Computed values

Tm2Hf2O7 in Ama2, (110) surface, against: InP by band alignment (HSE06, as a correction to r2SCAN) (remark: 4f levels left out) -> barrier for electrons from InP by HSE06 2.11 eV, barrier for holes from InP by HSE06 1.88 eV, limiting barrier from InP by HSE06 at the most stable face 1.88 eV
NdInO3 in Pnma, (100) surface, against: InP by band alignment (HSE06, as a correction to r2SCAN) (remark: about 0.5 eV more on a face of like energy; 4f levels left out) -> barrier for electrons from InP by HSE06 1.67 eV
ilmenite-type lithium metaarsenate(0001) surface, atoms: as cut, against: InP by band alignment (HSE06, as a correction to r2SCAN+rVV10) -> barrier for electrons from InP by HSE06 3.78 eV, barrier for holes from InP by HSE06 0.67 eV, limiting barrier from InP by HSE06 0.67 eV